Pb at the Σ5 (210)[001] symmetric tilt grain boundary in bcc Mo, substituting for Mo on the boundary plane, one solute atom per 0.89 nm²
functional: r2SCAN
remark: this method missed its lab check
segregation energy from substitutional solution in bulk molybdenum (negative when the solute is bound): -0.70 eV